We ran HSE06-D3(BJ)//r²SCAN+rVV10 on the reaction O-WCl4* + H2 → O-WHCl3* + HCl (co-reactant's ligand exchange; following O-H* + WCl5 → O-WCl4* + HCl; the grafted W is bonded to one O and one OH of the surface) on hydroxylated α-cristobalite SiO2(101) with 4.9 single silanols per nm² (surface supercell of 1.63 nm²) (remark: not checked against measurements) and found that its energy of adsorption before reaction, with negative values for bound states is -0.11 eV, its overall reaction energy, from separated reactants to separated products is 0.80 eV, its E_rxn at the most stable site found (separated products vs. separated reactants) is 0.87 eV, its reaction energy to the adsorbed product state, referenced to the separated reactants, before desorption is 0.55 eV and its E_des (product) is 0.26 eV.
When a single Pd-for-Ni substitution 5.0 Å under the mixed Ni–Si termination of NiSi(010) (axis convention b < a < c) is calculated with rev-vdW-DF2 (remark: this method missed its lab check on pure metals), the Pd-on-Ni substitutional formation energy E_form with chemical potentials from the elemental solids (Ni ferromagnetic) is 0.22 eV.
When the Langmuir–Hinshelwood step RuF5* + Al* → RuF4* + AlF* on Al-precovered (14.9 Al per nm²), Al-terminated RuAl(100) (A = 1.07 nm²) is calculated with rev-vdW-DF2 (remark: the surface itself rearranges; the layer is metastable; the barrier may be too low, as DFT didn't follow the whole path; further bonds break past the saddle), the dTS(Ru-F), breaking bond is 2.19 Å, the F-Al separation at the saddle point for the nascent bond is 2.96 Å, the imaginary frequency of the transition state (magnitude, rigid slab) is 225 cm^-1, the net adsorbate charge at the transition state from Bader analysis is -3.61 e and the ZPE difference between transition state and initial state is -0.04 eV.
We ran r²SCAN+rVV10 on the reaction H2O(g) + C2H5* → OH* + C2H6(g) (exchange with a surface group; the molecule's H atom bonds to the surface group's C atom, and the rest of the molecule stays on the surface) at a surface Al atom on otherwise H-covered AlN(0001) (H on three top atoms in four, a neighbouring Al bears H, 1.00 nm² cell) (remark: the surface rearranged as it relaxed) and found that its zero-point energy correction to the activation barrier from the adsorbed state is -0.10 eV, its ΔE_ZPE of the TS, referenced to infinitely separated reactants is 0.00 eV, its ΔZPE of adsorption prior to reaction is 0.11 eV and its ΔZPE (separated reactants → separated products) is 0.10 eV.
We ran DFT-PBEsol on Ag5/Rh(111) (most stable horizontal arrangement) and found that its shortest Ag-Ag distance in the cluster is 2.78 Å, its distance to the nearest surface Rh atom is 2.68 Å, its Σq_Bader over the cluster atoms is 0.24 e, its cluster-projected net spin moment, Hirshfeld scheme is 0.0 μ_B and its metal–support adhesion energy of the whole cluster, with the free cluster held in its adsorbed shape (positive if bound) is 8.10 eV.
We ran DFT (r2SCAN) on the interstitial-substitutional O-P pair (P on the Ru site) in Ru (P6_3/mmc, #194) (96-atom host supercell, defects separated by 1.67 Å, no host atom adjacent to both, 4 ruthenium atoms next to the oxygen) and found that its displacement of P from the ideal lattice site is 0.62 Å.
We ran DFT (r2SCAN) on an O atom (bonded to 4 In; 2.77 Å from the defect) at interstitial H (charge +1; as a hydroxyl; nearest metals In at 2.5 Å, In at 2.6 Å, In at 2.6 Å, In at 2.7 Å and In at 3.2 Å) in amorphous In-Ga-Zn-O (In:Ga:Zn = 10:1:1) (remark: not checked against measurements; a learned potential made the glass; without the cell's charged background, about 0.2 eV higher per unit of positive charge; with the core hole its sign may differ) and found that its initial-state ΔBE(O 1s) vs. the O mean in the defect-free film is 0.40 eV and its initial-state ΔBE(O 1s) vs. the same atom without the defect is 0.10 eV.
We ran DFT-PBEsol on a single Ti adatom at an A step (with a square microfacet) of Ir(111) (remark: the same calculation in r2SCAN+rVV10 missed its lab check on barriers) and found that its Ea for hopping on the upper terrace is 0.422 eV, its activation energy for adatom hopping along the foot of the step is 0.726 eV, its downhill exchange barrier at the step, from the upper edge is 0.913 eV and its saddle-point energy for step descent by exchange relative to the terrace-diffusion saddle point is 0.614 eV.
We ran DFT-PBEsol on N diffusion along the coincidence interface of Ir(111) with N-terminated wurtzite AlN(000-1) (4:3 surface unit cells, twist angle 30°, in-plane strain in AlN of 1% and 1%) (remark: the same calculation in r2SCAN missed its lab check; an idealized interface) and found that its Q along [-101] (formation + migration) is 0.79 eV, its Q along [1-21] (formation + migration) is 0.79 eV, its change in diffusion activation energy from bulk to boundary (direction of lowest activation energy) is -1.31 eV and its Ea,gb(min) − Ea,bulk + ΔE_seg is -3.21 eV.
We ran DD-PBE0 on HSE06 geometries on the Sc–vacancy complex (Sc_Ga–V_Ga) in wurtzite GaN (P6_3mc, #186) (charge 0, spin 3/2, about Cs symmetry, nucleus: Ga with 4 N at 1.93 to 1.95 Å, 1.93 Å from the atom with the most spin, mean of 2 alike) and found that its ⁶⁹Ga quadrupole coupling constant is 10.6 MHz and its ∫(ρ↑ − ρ↓) dV over the atom's Voronoi cell is -0.005 electrons.
When the 12 non-hydroxyl O atoms (those within 4 Å of the defect) at interstitial H (charge -1; as a hydroxyl; nearest metals Zn at 2.5 Å, Zn at 2.5 Å, In at 2.7 Å, In at 2.9 Å and Zn at 3.0 Å) in amorphous indium-zinc oxide (1:2 In:Zn) is calculated with DFT (r2SCAN) (remark: not checked against measurements; a learned potential made the glass; it may ionize in a larger cell; metals trap two of the electrons, and in HSE06 such forms are almost never as stable as charge +1; includes a lasting rearrangement of the glass; without the cell's charged background, about 0.2 eV higher per unit of positive charge), the average initial-state O 1s core-level binding energy shift relative to the same atoms in the defect-free structure is -0.17 eV.
When Mg on Sn's site in rutile SnO2 (P42/mnm) (charge -1, 1 unpaired electron, no free-carrier scattering, 1e20 defects/cm³) is calculated with HSE06 (partly with r²SCAN force constants) + T-matrix and Boltzmann transport (remark: the same calculation in r2SCAN missed its lab check on dopants that give free carriers; leaves out scattering by the defect's spin or reorientation; the change in the bonds probably reaches beyond the atoms calculated), the mean phonon-defect scattering rate τ⁻¹ at 1.5 THz from the mass perturbation VM alone is 0.44 ns⁻¹, the mean phonon-defect scattering rate τ⁻¹ at 2 THz from the mass perturbation VM alone is 1.4 ns⁻¹, the mean phonon-defect scattering rate τ⁻¹ at 3 THz from the mass perturbation VM alone is 7.7 ns⁻¹, the mean phonon-defect scattering rate τ⁻¹ at 4 THz from the mass perturbation VM alone is 27 ns⁻¹, the mean phonon-defect scattering rate τ⁻¹ at 6 THz from the mass perturbation VM alone is 60 ns⁻¹ and the mean phonon-defect scattering rate τ⁻¹ at 8 THz from the mass perturbation VM alone is 33 ns⁻¹.
When the Mg–P complex (Mg_Si–P_Si) in β-Si3N4 (most stable configuration of each charge state) is calculated with hybrid DFT (HSE06) (remark: the supercell may bias an open shell's anisotropy; not checked against measurements), the slope of the defect formation energy versus biaxial strain in the (001) plane (tensile positive) for charge state 0 is -156 meV/%, the dE_f/dε for uniaxial stress ∥ [100] (ε > 0 in tension, q = 0, min. over orientations) is -75 meV/% and the strain derivative of the defect formation energy for uniaxial stress along [100] (tensile strain positive), charge state 0, maximum over defect orientations is -13 meV/%.
When an O atom (bonded to 2 In and 1 Ga at 1.87 to 2.07 Å) in amorphous indium-gallium oxide (2:1 In:Ga) (quenched sample no. 8, free of defects) is calculated with LAK on r²SCAN geometries (remark: such values missed their lab check; a learned potential made the glass), the ¹⁷O quadrupole coupling constant (C_Q) is 3.64 MHz.
We ran r²SCAN on r²SCAN+rVV10 geometries on a Hf atom (in C7H12HfNO; bonded to O, N and 5 C, and to 3 O of the surface) of the adsorbed product of the step O-Hf(C5H5)(NMe2)2* + H2O → O-Hf(C5H5)(NMe2)(OH)* + HNMe2 (earlier: HfCp(NMe2)3 binds at O-H and loses NMe2 as HNMe2) on hydroxylated m-HfO2(001) at a bridging OH coverage of 7.6 nm⁻² (θ = 0.95 nm⁻²) (remark: the product may have lower forms) and found that its net Bader charge of the hafnium atom in the ground state is 2.47 e, its Bader charge on core-ionised Hf, counting the hole's positive charge is 2.48 e and its Bader electrons gained by the adsorbate upon core-hole creation (overestimates the charge transfer) is 0.40.
When interstitial Re in amorphous TiB2 (relaxation started from the biggest holes in the network, averaged over sites) is calculated with DFT (r2SCAN) (remark: a learned potential made the glass), the Bader effective charge of Re at the easiest hop's saddle, positive for electron loss is -0.07 e, the atomic volume of Re from Bader analysis, saddle point of the easiest hop is 16.5 Å3, the magnetic moment on Re at the transition state for the lowest-energy-barrier hop is 0 μ_B and the closest-atom distance from Re at the transition state of the lowest-barrier diffusion hop is 2.08 Å.
When the recoil ejection of F from the surface of initially bare amorphous InGaZnO4, then with 1.7 HF per nm² added (F atom 0.36 Å below the topmost atom, with 1 F-Ga bond to the surface, recoil along the outward surface normal, 1.16 nm² cell, 0 K) is calculated with r²SCAN+rVV10 on r²SCAN geometries (remark: not checked against measurements; a learned potential made the glass), the rigid dissociation energy for loss of neutral F (no atoms relaxed) is 5.68 eV.
We ran hybrid DFT (HSE06) on the Au–Ge complex (Au_Si–Ge_Si) in diamond cubic Si (Fd-3m, #227) (charge 0, spin 3/2, about C3v symmetry, nucleus: Si with 4 Si at 2.34 to 2.36 Å, 3.87 Å from the atom with the most spin, mean of 6 alike) (remark: the ground state is unsure; the isotropic part lacks core polarization) and found that its eigenvalue of A(²⁹Si) closest to zero is -2.35 MHz, its ²⁹Si principal hyperfine coupling constant (intermediate in magnitude) is -2.45 MHz and its silicon-29 hyperfine interaction along the principal axis of strongest coupling is -6.38 MHz.
When interstitial H near the interface of Si3N4 on GaN(1-100) (3.4 Å into the amorphous Si3N4 from interface 2, bonded to 1 N at charge +1, bonded to 1 Si at charge -1) is calculated with HISS (remark: one site in one model; shallow levels aren't counted), the lowest-energy charge state with the Fermi level at the GaN valence band edge is 1 e and the lowest-energy charge state with the Fermi level at the GaN CBM is -1 e.
When an additional He atom in a-Ti35Al15N50 (in one cell, at the highest saddle of the easiest endless path, with nearby atoms N 1.95, N 2.04, Ti 2.18, Ti 2.27, Ti 2.60 Å away) is calculated with DFT (r2SCAN) (remark: a learned potential made the glass), the He net atomic charge (Bader partitioning) is -0.08 e, the approximate partial molar volume of helium (per atom) is 6.1 Å3, the change in net moment of the cell on inserting helium is 0.81 μ_B and the maximum host-atom displacement (N atom) is 0.69 Å.
When atomic fluorine (one atom) on free-standing perfect graphene (at the TS for diffusion through the layer) is calculated with RPBE-D3(0) on r²SCAN+rVV10 geometries (remark: bonds of the sheet break open), the total spin moment Ms is 0.96 μ_B.
We ran DFT-PBEsol on the band of the symmetric Si-C stretch of CH3 bonded to Si (one mode per cell) at the reacting site after the step O-H* + SiMe3(NMe2) → O-SiMe3* + HNMe2 on hydroxyl-covered α-Al2O3(1-102) with terminal OH at 4.1/nm² and bridge-bonded OH at 4.1/nm² (simulation cell of 1.2 nm²) (remark: not checked against measurements; the product may have lower forms) and found that its infrared band strength per cell for out-of-plane polarisation is 0.7 km/mol.
We ran DFT (r2SCAN) on diffusion of interstitial S in TaN (P-62m, #189) (at the highest saddle along [001] from the kick-out minimum (S in the N site), S with 4 Ta and 2 N nearest neighbours, displaced Ta and N host atoms) and found that its partial charge on sulfur from Bader analysis is -1.06 e and its volume of the S atom's Bader basin is 15.6 Å3.
When the fifth transition state in the aqueous cleavage of the Si-N bond of Si(NH2)2(OH)-NHSiH3 (a cluster model of silicon nitride) by acid hydrolysis with H3O⁺ (4 further explicit waters, etchant at 1 mol/L, associative path; at this point: 3 H transfers) is calculated with B3LYP-D4/C-PCM, the d(Si–N) for the bond to the leaving group is 1.854 Å and the imaginary-mode frequency νi (magnitude) is 713 cm^-1.
When the reaction AlH(CH3)2* → AlH(CH3)* + CH3* on Al-terminated γ-TiAl(110) precovered with 8.8 Cl per nm² (A = 1.37 nm²) is calculated with harmonic transition-state theory on optB88-vdW//rev-vdW-DF2 (remark: the same calculation in rev-vdW-DF2 missed its lab check on clean surfaces' barriers; the surface itself rearranges; the layer rearranges into a lower form than its reference; it may split as it lands; the layer has a lower arrangement that the search missed; counts from the reactant's rearranged layer; the top may be too high, as its layer is in a higher form than the reactant's; the search may have missed a lower arrangement of the layer; may include a further rebuilding of the surface; the layer is metastable), the base-10 logarithm of the forward reaction rate constant in s⁻¹ at 200 °C is 2.9, the base-10 logarithm of the forward reaction rate constant in s⁻¹ at 300 °C is 4.4 and the base-10 logarithm of the forward reaction rate constant in s⁻¹ at 400 °C is 5.4.
When the F–vacancy complex (F_O–V_O) in zircon-type HfSiO4 (charge 0, spin 1/2, about Cs symmetry, nucleus: Hf with 6 O at 2.09 to 2.26 Å and 1 F at 2.27 Å, 3.05 Å from the atom with the most spin) is calculated with r²SCAN on HSE06 geometries (remark: hardly checked against measurements for such a metal; this charge is never the stable one; the orbital term is left out, and may be large; the isotropic part lacks core polarization), the isotropic hyperfine coupling constant of ¹⁷⁷Hf is 125 MHz and the dipolar ¹⁷⁷Hf hyperfine coupling constant T (A∥ = a_iso + 2T) is 7.99 MHz.
When As on C's site next to Mg on C's site in C (Fd-3m) (charge 0, spin 1/2, about C3v symmetry, nucleus: Mg with 9 C at 1.82 to 2.19 Å and 1 As at 2.19 Å, part of the defect, 2.19 Å from the atom with the most spin) is calculated with DD-PBE0 on HSE06 geometries, the ²⁵Mg NQCC is 19.7 MHz and the ∫(ρ↑ − ρ↓) dV over the atom's Voronoi cell is 0.045 electrons.
When an O atom (neighbours Ga at 1.86 Å (which has 4 O), Ga at 1.88 Å (4 O), In at 2.10 Å (6 O); 2.23 Å from the defect) at an O vacancy (charge 0; the missing O was bonded to 3 In and 1 Ga; nearest metals In at 1.7 Å, Ga at 2.1 Å, In at 2.3 Å, In at 2.4 Å and Ga at 3.0 Å) in amorphous indium-gallium oxide (1:2 In:Ga) (1 eV broadening applied, energy calibrant: measured ZnO peak) is calculated with LAK with a full core hole on r²SCAN geometries (remark: not checked against measurements; a learned potential made the glass), the maximum cross-section σ_max of the 1st of 3 O K-edge absorption peaks is 0.96 Mb, the O K-edge XANES peak height (absolute cross section, 2nd of 3 peaks) is 0.86 Mb and the absolute height of the 3rd of 3 oxygen K-edge absorption peaks is 0.40 Mb.
When vanadium (V, which isn't a vacancy) on Ga's site in β-Ga2O3 (C2/m) (in its lowest form at each charge) is calculated with DD-r²SCAN (remark: not checked against measurements), the min eig(Pij), elastic dipole tensor, q = +2, EF − E_VBM = 0 (positive for expansion) is 1.7 eV, the middle eigenvalue of the elastic dipole tensor, charge state +2, EF at the valence band maximum (positive for lattice expansion) is 1.8 eV and the maximum eigenvalue of the elastic dipole tensor Pij for q = +2 and EF = E_VBM (positive = expansive) is 3.7 eV.
When V_N near the Si3N4/Si(111) interface (z = 2.4 Å into a-Si3N4 (z = 0 at interface 1), bonding neighbors: 3 Si) is calculated with TASK (remark: one site in one model; one charge is only metastable; the same calculation in HSE06 missed its lab check), the thermodynamic transition level ε(+1/0) relative to the Si valence band maximum is 2.25 eV.
We ran DD-RSH-CAM on a Se-for-F substitution (Se_F) in CaF2 (Fm-3m, #225) (remark: a further charge may be stable; this method missed its lab check) and found that its lowest value of q among the stable charge states is -1 e.
When Mo on Zn's site in wurtzite ZnO (P63mc) (charge +2, spin 1, about C3v symmetry, nucleus: Zn with 4 O at 1.93 to 2.05 Å, 3.36 Å from the atom with the most spin, mean of 6 alike) is calculated with DD-PBE0 on HSE06 geometries (remark: the isotropic part lacks core polarization), the a_iso(⁶⁷Zn) is 1.70 MHz and the axial hyperfine parameter b(⁶⁷Zn) (where A∥ = a + 2b) is 0.15 MHz.